| Crystal | Symmetry | Case | Functional | Remark | Result |
|---|---|---|---|---|---|
| Bi2GeSe4 | R3m | holes | r2SCAN + spin-orbit coupling | The undoped crystal's own electrons and holes change the coefficient by 10 μV/K or more up to 10¹⁹ per cm³ at 300 K, up to 10²⁰ at 600 K and up to 10²⁰ at 900 K, and the second set's often at heavier doping and lower temperature too. Those values, of which some even have their sign reversed, hang on the overlap, and on giving electrons and holes the same relaxation time. r2SCAN can close a real gap. HSE06 gives these bands a gap of 0.03 eV | (S²σ/τ)_max at T = 600 K subject to abs(S) ≥ 100 μV/K 12 ×10¹⁰ W/(m K² s) |
| Sn4GeTe5 | I4 | electrons | HSE06 + spin-orbit coupling | - | peak relaxation-time-normalized power factor at 300 K 22 ×10¹⁰ W/(m K² s); peak relaxation-time-normalized power factor at 600 K 81 ×10¹⁰ W/(m K² s); peak relaxation-time-normalized power factor at 900 K 160 ×10¹⁰ W/(m K² s) |
| coccinite (HgI2) | - | electrons | r2SCAN + spin-orbit coupling | - | (S²σ/τ)_max at T = 300 K subject to abs(S) ≥ 100 μV/K 1.8 ×10¹⁰ W/(m K² s); (S²σ/τ)_max at T = 600 K subject to abs(S) ≥ 100 μV/K 4.8 ×10¹⁰ W/(m K² s); (S²σ/τ)_max at T = 900 K subject to abs(S) ≥ 100 μV/K 11 ×10¹⁰ W/(m K² s) |
| α-NaVO3 | C2/c | electrons | r2SCAN + spin-orbit coupling | The electrons are so heavy that they may hop rather than move in bands, which the calculation assumes | peak relaxation-time-normalized power factor at 300 K 14 ×10¹⁰ W/(m K² s); peak relaxation-time-normalized power factor at 600 K 16 ×10¹⁰ W/(m K² s); peak relaxation-time-normalized power factor at 900 K 17 ×10¹⁰ W/(m K² s) |